First-principles data

MgTeO4 [Pnc2, #30] by DFT (r2SCAN) -> K/G 1.58, longitudinal wave velocity 7.09 km/s, shear wave velocity 4.16 km/s, average sound speed v_avg 4.61 km/s, Debye temp. 618 K, minimum lattice thermal conductivity 1.7 W m⁻¹ K⁻¹